First-principles data

PET-MAD-S 1.6 (machine-learned potential) run on Mg5PdAl (P4/mmm) (remark: without LO-TO splitting) finished: maximum zone-center phonon frequency (no LO-TO splitting) = 280 cm-1
HISS run on tetragonal ZnRh2NiC (P4/mmm, tetragonal) (remark: without LO-TO splitting) finished: maximum zone-center phonon frequency (no LO-TO splitting) = 507 cm-1
r2SCAN run on tetragonal Rb2TaSI5 (I4mm, tetragonal) (remark: without LO-TO splitting) finished: maximum zone-center phonon frequency (no LO-TO splitting) = 482 cm-1
r2SCAN run on tetragonal ordered Mg0.5Cd0.25Zn0.25Se (P-42m, tetragonal) (remark: without LO-TO splitting) finished: maximum zone-center phonon frequency (no LO-TO splitting) = 295 cm-1
r2SCAN run on tetragonal BeO (P42/mnm, tetragonal) (remark: without LO-TO splitting) finished: maximum zone-center phonon frequency (no LO-TO splitting) = 989 cm-1; vs measured: BeO (bromellite, P63mc): highest zone-centre phonon 1097 cm⁻¹ (Raman)
r2SCAN run on monoclinic SbTe5 (P2/m, monoclinic), (001) biaxial strain, ε = +3% (remark: without LO-TO splitting) finished: maximum zone-center phonon frequency (no LO-TO splitting) = 144 cm-1
EAM (force field) run on hexagonal TiAuAl (P-6m2, hexagonal) (remark: doubtful: it relaxed to a cell whose proportions differ from the given one's by over 8%; without LO-TO splitting) finished: maximum zone-center phonon frequency (no LO-TO splitting) = 243 cm-1
PBEsol run on Au3AgCu2 (P4/mmm) (remark: without LO-TO splitting) finished: maximum zone-center phonon frequency (no LO-TO splitting) = 202 cm-1
LDA run on Ba3PtO4 (I4/mmm), +0.5% biaxial strain in the (001) plane (remark: without LO-TO splitting) finished: maximum zone-center phonon frequency (no LO-TO splitting) = 641 cm-1
GFN1-xTB (tight binding) run on TiMoS4 (R3m) (remark: doubtful: it relaxed to a cell whose proportions differ from the given one's by over 8%; without LO-TO splitting) finished: maximum zone-center phonon frequency (no LO-TO splitting) = 394 cm-1
PET-OMat-S (machine-learned potential) run on Mn2FeSi (Pmmm) (remark: without LO-TO splitting) finished: maximum zone-center phonon frequency (no LO-TO splitting) = 388 cm-1
PBEsol run on hexagonal Ti2Se (P63/mmc, hexagonal) (remark: without LO-TO splitting) finished: maximum zone-center phonon frequency (no LO-TO splitting) = 330 cm-1
PBEsol run on orthorhombic BaSrCdAs2 (Cmc21, orthorhombic), (001) biaxial strain, ε = -3% (remark: without LO-TO splitting) finished: maximum zone-center phonon frequency (no LO-TO splitting) = 197 cm-1
r2SCAN run on tetragonal Ba2V2Se2OF2 (I4/mmm, tetragonal), uniaxial [100] strain of -1.5% (remark: not the ground state; without LO-TO splitting) finished: maximum zone-center phonon frequency (no LO-TO splitting) = 402 cm-1
r2SCAN run on Mn2CoSn (F-43m), -2.4% uniaxial strain along [111] (remark: without LO-TO splitting) finished: maximum zone-center phonon frequency (no LO-TO splitting) = 266 cm-1
r2SCAN run on hexagonal Ti2CSi (P63/mmc, hexagonal), (0001) biaxial strain, ε = +1.5% (remark: without LO-TO splitting) finished: maximum zone-center phonon frequency (no LO-TO splitting) = 611 cm-1
r2SCAN run on tetragonal MgTaPt2 (P4/mmm, tetragonal) (remark: without LO-TO splitting) finished: maximum zone-center phonon frequency (no LO-TO splitting) = 298 cm-1
r2SCAN run on 4H-Ag, (0001) biaxial strain, ε = -2% (remark: without LO-TO splitting) finished: maximum zone-center phonon frequency (no LO-TO splitting) = 166 cm-1
PET-OMAD-S+D3(BJ) (machine-learned potential) run on rhombohedral HfSn2S6 (R-3, rhombohedral), 0.5 GPa (remark: without LO-TO splitting) finished: maximum zone-center phonon frequency (no LO-TO splitting) = 332 cm-1
PBEsol run on Ag2Na3H5 (C2/m) (remark: without LO-TO splitting) finished: maximum zone-center phonon frequency (no LO-TO splitting) = 1389 cm-1
GFN1-xTB (tight binding) run on orthorhombic ordered Ga0.5Al0.5As0.75Sb0.25 (Cmm2, orthorhombic), uniaxial [010] strain of +2% (remark: without LO-TO splitting) finished: maximum zone-center phonon frequency (no LO-TO splitting) = 330 cm-1
HSE06 run on tetragonal MgBeGe2P4 (I-4, tetragonal), (110) biaxial strain, ε = -2% (remark: without LO-TO splitting) finished: maximum zone-center phonon frequency (no LO-TO splitting) = 555 cm-1
PBEsol run on tetragonal TiTaWPt (P4mm, tetragonal) (remark: without LO-TO splitting) finished: maximum zone-center phonon frequency (no LO-TO splitting) = 288 cm-1
PET-MAD-S 1.6+D3(BJ) (machine-learned potential) run on trigonal AsSCl (P3m1, trigonal), with the lattice vectors of SbSCl (remark: without LO-TO splitting) finished: maximum zone-center phonon frequency (no LO-TO splitting) = 275 cm-1